DFT results

crystal  symmetry  theory  remark  formation energy per atom [eV/atom]
sodalite-type C4A3  -  PBEsol  -  -3.06
CaNiGeSi2  I4mm  SCAN  doubtful: it includes the strain energy of another functional's geometry  -0.48
YScO3  P21/m  r2SCAN  -  -3.78
lanthanum aluminum germanide (LaAlGe)  P6/mmm, #191  MS2  -  -0.67
As₅P₃  P3m1, #156  PET-MAD-S 1.6 (machine-learned potential)  doubtful: it includes the strain energy of another functional's geometry  0.05
Ta₃MoN₂  P3m1, #156  PET-OMat-S (machine-learned potential)  -  -0.67
NaKTe  P-62m, #189  MACE-MPA-0 (machine-learned potential)  -  -0.85
Zr₂Au₃In₂  R-3m, #166  PBEsol  -  -0.37
LaRu₂Si₂N  I4/mmm, #139  HSE06  -  -1.06
Ti₂SiMoC₄  P3m1, #156  LDA  doubtful: it includes the strain energy of another functional's geometry  0.07
InGaPSb  R3m, #160  MACE-MPA-0 (machine-learned potential)  -  -0.15
Ba₄Ag₃AuAs₂P₂  Imm2, #44  PBEsol  doubtful: it relaxed to a cell whose proportions differ from the given one's by over 8%  -0.83
BaCuSi  P6₃/mmc, #194  r²SCAN+SOC  -  -0.31
ZrAgGe₂  P4/nmm, #129  r2SCAN  -  -0.39
Mg₂Y₂AgAu₃  I4mm, #107  r²SCAN+SOC  -  -0.66
HfMoN₂  Pmmn, #59  HSE06  -  -0.95
Mg4CuAl  I422  PET-OMat-S (machine-learned potential)  -  -0.05
Ti5In3  Cmmm  rSCAN  doubtful: it includes the strain energy of another functional's geometry  -0.18
CuHg₂GaSe₃S  P1, #1  PET-OMAD-S (machine-learned potential)  -  -0.34
Sc₃HfAl₈  P3m1, #156  AM05  doubtful: it includes the strain energy of another functional's geometry  -0.47
In₂Ga₂PSbAsN  Pm, #6  LDA  -  -0.11
NaZnP  P-6m2, #187  r2SCAN  -  -0.52
MoRhPt  I4mm, #107  rSCAN  doubtful: it includes the strain energy of another functional's geometry  -0.26
YPd₂Al₃  P6/mmm, #191  r²SCAN+SOC  -  -0.91
CdZnSSe  P-4m2, #115  PET-OMat-S (machine-learned potential)  -  -0.68
ZrCoNiZn  F-43m, #216  RPA@PBEsol  doubtful: it includes the strain energy of another functional's geometry  -0.29
Rb₂CuAuO₄  Amm2, #38  WC  -  -0.86
LiCaCO₃F  P-6m2, #187  r2SCAN  -  -2.49
Zr₂TeS  Pmc2₁, #26  PBEsol  -  -1.20
GaAlNAs  R3m, #160  HSE06  -  -0.33
Ca₃GaN₃  P4/mmm, #123  rSCAN  doubtful: it includes the strain energy of another functional's geometry  -0.87
Hf₃VN  Pm-3m, #221  r2SCAN  doubtful: a missing or small moment may come from starting with too little spin, or none  -0.68